DFT results

[PBE] WMoO6, sheet (remark: doubtful): ionization energy = 8.17 eV
[PBEsol] InGaTe2, sheet (remark: doubtful): ionization energy = 5.37 eV
[PBE] BiAsSe2Te, 2D sheet, +1% equibiaxial in-plane strain (remark: doubtful): ionization energy = 5.91 eV
[HSEsol] HfZrSe4, sheet: ionization energy = 6.01 eV